{"formula": "perovskite CaTiO3 with 6 Pb for Ca in 8 formula units", "case": "one quasi-random cell, stress-free", "xc": "PBEsol", "remark": "not checked against measurements; functionals give different forms of the perovskite cell", "excess energy over a mechanical mixture of 0.25 perovskite CaTiO₃ and 0.75 perovskite PbTiO₃ [meV per formula unit]": 53.6}